Simulation summary

Hg3BeS4 [P-43m]
functional: SOGGA
calculated band gap: 0.43 eV

VPd2Pt [P4/mmm], -0.8% biaxial strain in the (100) plane
functional: hybrid DFT (HSE06)
calculated band gap: 0.00 eV

V2Ta [P-3m1]
functional: PBEsol+DMFT
calculated band gap: 0.00 eV
experimental value: V2Ta (C-15, Fd-3m): band gap = 0 eV (a metal, no gap)

AgY3O6 [P2/m]
functional: DD-PBE0+SOC
calculated band gap: 2.69 eV

PrMn2SiGe [Cmcm]
functional: hybrid DFT (HSE06)
calculated band gap: 0.00 eV

ZrSnCl6 [R-3], +0.8% uniaxial strain along [0001]
functional: hybrid DFT (HSE06)
calculated band gap: 3.24 eV

PtPd2RuGe2 [P-4m2]
functional: vdW-DF3-opt1
calculated band gap: 0.00 eV

Al2InAs3 [Imm2], -2.4% biaxial strain in the (001) plane
functional: DFT (r2SCAN)
calculated band gap: 1.55 eV

NbF4 [P21/c], on the lattice of VF4
functional: hybrid DFT (HSE06)
calculated band gap: 0.00 eV

Ba2C3 [Pnnm]
functional: hybrid DFT (HSE06)
calculated band gap: 1.32 eV

SnGaZn2Zr2 [P-6m2], on the lattice of Zr2Zn2GaAl
functional: hybrid DFT (HSE06)
calculated band gap: 0.00 eV

PbCdCu2S2Te2 [Fmm2], at 2 GPa
functional: SG4
calculated band gap: 0.00 eV

GaAl2B2N5 [R3m]
functional: CAM-B3LYP
calculated band gap: 7.11 eV

CrB-type ScSi [Cmcm]
functional: hybrid DFT (HSE06)
calculated band gap: 0.00 eV
experimental value: band gap = 0 eV (metallic, no gap)

Zn2FePd3 [P4/mmm]
functional: hybrid DFT (HSE06)
calculated band gap: 0.00 eV

CuRh2W [Pmmm]
functional: hybrid DFT (HSE06)
calculated band gap: 0.00 eV

chalcopyrite ZnSiN2, -0.5% biaxial strain in the (001) plane
functional: GLLB-SC
calculated band gap: 5.13 eV

Nb5Mo3 [Pmm2]
functional: hybrid DFT (HSE06)
calculated band gap: 0.00 eV

Ni2AuGa [P4/mmm], +2.4% biaxial strain in the (001) plane
functional: HSE12s
calculated band gap: 0.00 eV

TiSi3C4 [Amm2], +2.25% uniaxial strain along [010]
functional: DFT (LDA)
calculated band gap: 1.31 eV

HgCdZn2Te4 [P-4m2]
functional: PBE0
calculated band gap: 1.98 eV

AlScN2 [C2/m]
functional: DD-r2SCANH
calculated band gap: 2.00 eV

MoIrNiZn [I-4m2], on the lattice of TaIrNiZn
functional: hybrid DFT (HSE06)
calculated band gap: 0.00 eV

Al2InN3 [Imm2], +3.6% biaxial strain in the (001) plane
functional: hybrid DFT (HSE06)
calculated band gap: 2.95 eV